Simulation summary

Formula	Symmetry	Theory	Energy relative to the I41md structure [meV/atom]
dialuminum trisulfide	#12	r2SCAN	9.60